Simulation summary

revPBE run on Cu4Zn in I4/m, (110) slab, 4.1 Å thick layer finished: DOS near EF (about ±0.2 eV) = 0.309 states/eV per atom